Calculated properties

Compound	Case	Method	Maximum n-type power factor at 600 K (AMSET) [μW/(cm K²)]	Maximum n-type power factor along the best axis at 600 K (AMSET) [μW/(cm K²)]	AMSET peak σS² along the most favourable axis divided by σS² along the least favourable axis at equal n-type doping and 600 K	ZT at optimal n-type doping (T = 600 K, assumed κ_L)
chalcopyrite BeSnAs2	temperature: 600, bands: hse06, carriers: electrons, doping: 19	AMSET without the carriers' screening of phonons (r²SCAN's bands fitted to HSE06's, with spin-orbit coupling)	38.3	54.1	1.0	1.06